Computed values

tetragonal Cs2MnF2Cl4 (space group I4/mmm)
functional: r²SCAN
ΔEf: -2.17 eV atom⁻¹

monoclinic C7H4I2Se (space group P2_1/m)
functional: HSE06+D3(BJ)
ΔEf: 0.21 eV atom⁻¹

Na2Nb2Se3Te (space group P3m1)
functional: LDA
ΔEf: -0.98 eV atom⁻¹

rhombohedral In5CuSe6S2 (space group R3m)
functional: r²SCAN
ΔEf: -0.66 eV atom⁻¹

NaLiAgF6 (space group P-31c)
functional: GGA-PBEsol
ΔEf: -1.78 eV atom⁻¹

CI4 (space group Fdd2)
functional: r2SCAN+D3(BJ)
ΔEf: 0.25 eV atom⁻¹

orthorhombic Ni2In (space group Cmcm)
functional: GGA-PBEsol
ΔEf: -0.08 eV atom⁻¹

hexagonal UPtIn (space group P-62m)
functional: GGA-PBEsol
ΔEf: -0.36 eV atom⁻¹